When gamma-GaSe [R3m, No. 160] (+1.2% biaxial strain in the (0001) plane) is calculated with rev-vdW-DF2, the electron effective mass is 0.08 m0. Measurements on unstrained GaSe (phase not stated) find an electron mass of 0.5 m_e (in the basal plane, indirect-gap conduction band minimum). When NiAs2 [C2/c, No. 15] is calculated with LDA (remark: doubtful: the gap is so narrow that the bands may be inverted), the electron effective mass is 0.61 m0. We ran PET-MAD-S 1.6 (machine-learned potential) on Sr2TiNbO6 [P4/mmm, No. 123] (+2.4% uniaxial strain along [001]) and found that its strain energy is 5.950 meV/atom and its axial stress under uniaxial loading (tensile positive) is 6.168 GPa. We ran GGA-PBEsol on ordered Ga0.25Al0.75N [Cc, No. 9] (remark: doubtful) and found that its hole effective mass m_h* harmonically averaged over directions is 0.588 m0.